First-principles data

Q: What does r2SCAN+rVV10 on rescaled r2SCAN geometries give for B bound to the Al vacancy in AlTa$_2$C (P6$_3$/mmc) (remark: not checked against measurements; the lowest interstitial has a host atom off its site, which may take a high barrier to reach; in the undisturbed crystal it would dissolve less, bind to vacancies more strongly and perhaps move faster)?
A: The log10 of the vacancies per host atom needed to trap half of the B (100 °C) is -20.5, the log10 of the vacancies per host atom needed to trap half of the B (400 °C) is -12.0 and the log10 of the vacancies per host atom needed to trap half of the B (800 °C) is -8.1.